{"formula": "ordered GaP0.5As0.5", "sg": "P3m1", "xc": "DFT (PBEsol)", "single-crystal elastic constant C33 [GPa]": 170.6, "single-crystal elastic constant C44 [GPa]": 38.17, "Hill-averaged Poisson ratio": 0.244, "Vickers hardness predicted by an empirical model [GPa]": 7.122, "polycrystalline P-wave velocity [km s⁻¹]": 5.402, "vt (polycrystal) [km s⁻¹]": 3.143}
{"formula": "wurtzite H4NF", "xc": "r²SCAN+D4", "single-crystal elastic constant C33 [GPa]": 38.12, "single-crystal elastic constant C44 [GPa]": 4.24, "Hill-averaged Poisson ratio": 0.427, "polycrystalline P-wave velocity [km s⁻¹]": 6.064, "vt (polycrystal) [km s⁻¹]": 2.165, "Debye temperature (elastic) [K]": 339.3}
{"formula": "CdLiBi", "sg": "P4/nmm", "xc": "DFT (PBEsol)", "single-crystal elastic constant C33 [GPa]": 46.84, "single-crystal elastic constant C44 [GPa]": 13.12, "Hill-averaged Poisson ratio": 0.329, "polycrystalline P-wave velocity [km s⁻¹]": 2.783, "vt (polycrystal) [km s⁻¹]": 1.405, "Debye temperature (elastic) [K]": 165.3}
{"formula": "HfO2", "sg": "P-3m1", "xc": "PBE+D3(BJ)", "single-crystal elastic constant C33 [GPa]": 33.11, "single-crystal elastic constant C44 [GPa]": 3.62}